DFT results

GGA-PBEsol run on Mo3 S4 Se4 V1 in Imm2, tungsten on the molybdenum site (next to 4 S and 2 Se), 1 in 6 (remark: doubtful: it includes the strain energy of another functional's geometry) finished: substitution energy = 0.14 eV
rev-vdW-DF2 run on intermetallic Mg5Pt6Al in Immm, nickel on the platinum site (13-fold site), 1 in 12 (remark: doubtful: it includes the strain energy of another functional's geometry) finished: substitution energy = 1.22 eV
r²SCAN run on As2 P3 Ta5 in P-6m2, boron on the phosphorus site (site 2 of 2), 1 in 9 finished: substitution energy = 2.56 eV
r2SCAN+D3(BJ) run on 1T-HfTe2 in P-3m1, Pb substituting for Hf, 1 in 9 finished: substitution energy = 3.10 eV
r2SCAN+rVV10 run on calcium phosphide (CaP) in P-62m, tellurium on the phosphorus site (site 1 of 2), 1 in 18 (remark: doubtful) finished: substitution energy = 0.59 eV
SG4 run on L12 TaCo3 in Pm-3m, hafnium on the tantalum site, 1 in 8 finished: substitution energy = 0.06 eV
r²SCAN run on Ir2Si in Pnma, Pt substituting for Ir (site 1 of 2), 1 in 16 finished: substitution energy = 0.03 eV
GGA-PBEsol run on intermetallic Ca2LaIn9 in P4/mmm, mercury on the indium site (site 4 of 4), 1 in 18 finished: substitution energy = -0.01 eV
HSE run on CsNbCl6 in R-3m, Ti substituting for Nb, 1 in 4 (remark: doubtful: it includes the strain energy of another functional's geometry) finished: substitution energy = 1.24 eV
HSE run on orthorhombic CaGe2O5, vanadium on the germanium site (6-fold site), 1 in 8 (remark: doubtful: it includes the strain energy of another functional's geometry) finished: substitution energy = -2.87 eV
r²SCAN run on Ba3Zn2Sn2 in C2/m, Y substituting for Ba (8-fold site), 1 in 12 finished: substitution energy = 0.22 eV
SevenNet-0 (machine-learned potential) run on intermetallic RuNi7 in Fm-3m, iridium on the ruthenium site, 1 in 4 finished: substitution energy = -0.23 eV